First-principles data

| Crystal | Space group | Functional | Result |
|---|---|---|---|
| RhNbTe2 | Cmce, orthorhombic | r2SCAN+rVV10 | volume 23.9 Å^3/atom |
| MgAs2O6 | P-31m, trigonal | HSE | calculated lowest direct bandgap 5.41 eV |
| SrIr2 | Fd-3m | r²SCAN | ρ 13.73 g/cm³; atomisation energy per atom 5.67 eV per atom; DOS at EF 0.63 per eV per atom |
| LiSn2Se3 | Cmcm | isotropic Eliashberg theory in r2SCAN | isotropic Eliashberg Tc 8.0 K |
| HfMoSi | P4/nmm, tetragonal | r2SCAN, from the optical spectrum | Drude plasma frequency 4.55 eV |
| Ru2NbAl | Fm-3m, cubic | PET-OMAD, Reuss's bound at 300 K (on a structure that the potential relaxed and DFT didn't) | KR (300 K, MLIP) 224 GPa |
| RbNaHfO3 | Cmcm, orthorhombic | r²SCAN | ρ 5.59 g/cm³; energy relative to competing phases 29 meV/atom; atomisation energy per atom 5.53 eV per atom |
| K2TiO2F2 | P21/m | r2SCAN+rVV10 | calculated lowest direct bandgap 3.07 eV |